Simulation summary

An O atom (bonded to 1 C at 1.44 Å and 1 Al at 1.74 Å with an angle of 139°; 2.5 Å from the defect's centre; 0.5 Å into the amorphous Al2O3 from the interface at the C face (000-1) of 4H-SiC) at an O vacancy (charge -2; 1.8 Å into the amorphous Al2O3 from the interface at the C face (000-1) of 4H-SiC) in a stack of Al$_{2}$O$_{3}$ on a 4H-SiC(0001) substrate was studied in DFT-HSE06 (remark: one small model of the interface), where its net charge on O from ground-state IAO population analysis equals -0.65 e.
Within PBEsol on HSE06 geometries, La on Hf's site next to interstitial Cu in monoclinic HfO2 (space group P21/c) (charge -1, spin 1/2, about C1 symmetry, nucleus: Cu with 3 O at 1.94 to 2.23 Å and 4 Hf at 2.59 to 2.77 Å, part of the defect and with the most spin) (remark: transition-metal guests' couplings missed their lab check; this charge is never the stable one; much of the isotropic part may be the PAW potential's error; the orbital term is left out, and may be large) is found to have an isotropic hyperfine coupling constant a$_{iso}$ for ⁶³Cu of 1793 MHz.